Crystal, Space group, Method, Result
Cs₆Ag₂Br₃Cl, "C2/m, no. 12", r²SCAN+rVV10, mean Bader effective charge Q_B of Cs 0.80 e; mean Bader effective charge Q_B of Ag -0.71 e; mean Bader effective charge Q_B of Br -0.84 e; mean Bader effective charge Q_B of Cl -0.87 e
L10 TiGa, "P4/mmm, no. 123", r2SCAN, Ti-site V_zz 3.05 ×10²¹ V/m²; EFG asymmetry (Ti) 0.00; magnitude of the Ti quadrupole coupling constant 18.2 MHz; max. NQR freq. (Ti) 3.91 MHz; Ga-site V_zz -8.64 ×10²¹ V/m²; EFG asymmetry (Ga) 0.00
Ta₆VMn₅, "Cmmm, no. 65", r2SCAN, worst-axis ρ_0λ 21.5 ×10⁻¹⁶ Ω m²; current spin polarization -5 %
orthoferrite YbFO, "Pnma, no. 62", r²SCAN+U shifted to the HSE06 gap, absorption threshold for vertical transitions at α = 1 μm⁻¹ 3.66 eV; calculated absorption onset relative to the band gap 0.00 eV; absorption threshold for vertical transitions at α = 10 μm⁻¹ 3.72 eV; α_dir(589 nm) 0.00 per μm; ideal solar conversion efficiency of a 0.5 micron thick PV cell without phonon-assisted absorption 0.7 %
Ba₂ThF₈, "I4/mmm, no. 139", r2SCAN, E_f -4.29 eV per atom
Ag3WO3F3, R3, r²SCAN shifted to the HSE06 gap, ordinary index n_o at 589 nm (E ⊥ c) 2.10; refractive index n_c at 589 nm 1.90
La₂Rh₃InAs₄, "P4̄m2, no. 115", r2SCAN, plasma frequency 3.28 eV; root-mean-square Fermi velocity 4.77 ×10⁵ m/s; bulk resistivity × electron mean free path 23.9 ×10⁻¹⁶ Ω m²; minimum plasma energy ħω_p 2.29 eV; maximum Drude plasma frequency 3.67 eV; ρ × λ (best axis) 20.0 ×10⁻¹⁶ Ω m²
CrSnSe₃, "R3̄, no. 148", r²SCAN+rVV10, "ratio of bulk to shear moduli (K/G) 2.12; P-wave velocity V_P 3.34 km/s; shear wave velocity 1.80 km/s; average sound velocity 2.01 km/s; Debye temperature 208 K; κ_L,min 0.47 W/m-K"